Simulation summary

Crystal	System	Theory	Remark	Result
clean (10-10) facet of GaN	ordered monolayer of the sulfonic acid C6H6O3S (R-SO3H → RSO3* + H*, R = phenyl, H* on a surface anion), packing density 2.43 molecules/nm², 2 per supercell	optB88-vdW on rev-vdW-DF2 geometries	not checked against measurements	reaction energy per molecule relative to the uncoated surface and gas-phase molecules (negative = favorable) -4.26 eV
bare (111)-oriented aluminum surface	ordered monolayer of the phosphonic acid C11H23O3P (R-PO(OH)2 → RPO3H* + ½ H2, R = undec-10-enyl), packing density 3.63 molecules/nm², 1 per supercell	BEEF-vdW on rev-vdW-DF2 geometries	not checked against measurements; a thicker slab binds a little more weakly	reaction energy per molecule relative to the uncoated surface and gas-phase molecules (negative = favorable) -2.88 eV
Si(111), with one H on each top Si atom	ordered monolayer of the alkene C8H7F9 (Si-H* + R-CH=CH2 → Si-CH2CH2R*, R = 1H,1H,2H,2H-perfluorohexyl), 3.13 molecules per nm², 2 per cell	optB88-vdW on rev-vdW-DF2 geometries	not checked against measurements	reaction energy per molecule relative to the uncoated surface and gas-phase molecules (negative = favorable) -2.10 eV
clean (10-10) facet of AlN	ordered monolayer of the thiol C11H24S (R-SH → RS* + H*, R = undecyl, H* on a surface anion), packing density 3.24 molecules/nm², 1 per supercell	rev-vdW-DF2	not checked against measurements	reaction energy per molecule relative to the uncoated surface and gas-phase molecules (negative = favorable) -3.87 eV; SAM formation energy per area vs the unfunctionalized surface and gas-phase precursor (favorable when negative) -12.5 eV/nm²
clean rutile TiO2(110)	ordered monolayer of the thiol C11H24S (R-SH → RS* + H*, R = undecyl, H* on a surface anion), packing density 2.61 molecules/nm², 1 per supercell	optB88-vdW on rev-vdW-DF2 geometries	not checked against measurements; sensitive to the slab's thickness	reaction energy per molecule relative to the uncoated surface and gas-phase molecules (negative = favorable) -2.11 eV
bare tetragonal SrTiO3(001), TiO2-ended	ordered monolayer of the carboxylic acid C19H38O2 (R-COOH → RCOO* + H*, R = octadecyl, H* on a surface anion), packing density 3.3 molecules/nm², 1 per supercell	BEEF-vdW on rev-vdW-DF2 geometries	not checked against measurements	reaction energy per molecule relative to the uncoated surface and gas-phase molecules (negative = favorable) -3.10 eV
bare (110)-oriented copper surface	ordered monolayer of the carboxylic acid C11H5F17O2 (R-COOH → RCOO* + ½ H2, R = 1H,1H,2H,2H-perfluorodecyl), packing density 2.79 molecules/nm², 1 per supercell	BEEF-vdW on rev-vdW-DF2 geometries	not checked against measurements; a thicker slab binds a little more weakly	reaction energy per molecule relative to the uncoated surface and gas-phase molecules (negative = favorable) -1.59 eV
bare Ag(111)	ordered monolayer of the amine C10H6F17N (R-NH2 → RNH2*, R = 1H,1H,2H,2H-perfluorodecyl), 2.78 molecules per nm², 1 per cell	optB88-vdW on rev-vdW-DF2 geometries	not checked against measurements	reaction energy per molecule relative to the uncoated surface and gas-phase molecules (negative = favorable) -1.77 eV